Computed values

1. C$_{14}$H$_{8}$Se$_{2}$ [P2$_{1}$/c, No. 14], ε$_{biax}$ = -1% in the (100) plane: B3PW91 theoretical energy gap 3.56 eV
2. Mg$_{3}$Pt$_{2}$In$_{2}$ [R$\bar{3}$m, No. 166]: BEEF-vdW volume per atom 20.0 Å^3/atom
3. CoNi$_{5}$ [P4/mmm, No. 123], ε$_{biax}$ = +1.5% in the (001) plane: PET-OMat-S (machine-learned potential) E$_{strain}$ 3.627 meV atom⁻¹, ⟨σ$_{∥}$⟩ (tension positive) 3.448 GPa
4. Ta$_{2}$O$_{5}$ (tantala) [I4/mmm, No. 139]: MACE-MPA-0 (machine-learned potential) total energy with respect to the Cmmm structure 124.2 meV atom⁻¹
5. Rh$_{3}$Ni$_{3}$Ru$_{2}$Al$_{8}$ [P4mm, No. 99]: DFT-PBEsol shear sound speed (polycrystalline) 3.796 km s⁻¹, Debye characteristic temperature from elastic data 540.2 K
6. Ti$_{2}$CSb [P6$_{3}$/mmc, No. 194]: PBEsol+DMFT largest persistent d-electron local moment in the paramagnet 0.107 μ_B, largest instantaneous d-shell moment m$_{inst}$ 1.582 μ_B, QP mass enhancement 1.116
7. Fe$_{2}$InSi [P4/mmm, No. 123], in the Fe$_{2}$AlSi lattice: DFT-PBEsol net spin moment 0.09 μ_B/atom
8. GaAl$_{4}$N$_{2}$As$_{3}$ [I$\bar{4}$m2, No. 119]: SG4 volume per atom 17.0 Å^3/atom
9. CdHfPd2 [Fm-3m]: DFT-HSE06 lowest optical-branch frequency at the BZ center (negative for an imaginary mode) 103.9 cm⁻¹
10. Ba$_{2}$IrCoCd$_{4}$ [Amm2, No. 38]: MS1 N(E) within ~0.2 eV of E$_{F}$ 0.483 states/eV per atom, degree of spin polarisation around E$_{F}$ -0.16 %, largest atomic spin magnetic moment 1.744 μ_B
11. LiCa$_{4}$TaNb$_{2}$O$_{12}$ [I4/mmm, No. 139]: DFT-PBEsol theoretical direct band gap 2.648 eV
12. Ge$_{3}$Si$_{3}$C$_{2}$ [Pm, No. 6], +1.5% biaxial strain in (001), no Poisson relaxation: DFT-r2SCAN N(E) within ~0.2 eV of E$_{F}$ 0.120 states/eV per atom, E$_{strain}$ 5.888 meV atom⁻¹, ⟨σ$_{∥}$⟩ (tension positive) 3.873 GPa
13. Al3Cu4 [I4/mmm]: MS-B86bl volume per atom 12.9 Å^3/atom
14. ZnAl$_{2}$HfN$_{4}$ [I$\bar{4}$2m, No. 121]: DFT-r2SCAN (remark: doubtful) hole effective mass (harmonic mean over directions) 2.154 mₑ
15. FePt2Zn [P4/mmm], +2.4% biaxial strain in the (001) plane, other dimensions held: SOGGA (remark: doubtful) MCA energy (positive for easy-axis anisotropy) -0.067 meV atom⁻¹, magnetocrystalline anisotropy energy per unit volume (positive values favor an easy axis) -0.753 MJ/m³
16. NaAg3HfTe4 [P-43m]: DFT-PBEsol formation energy per atom -0.44 eV per atom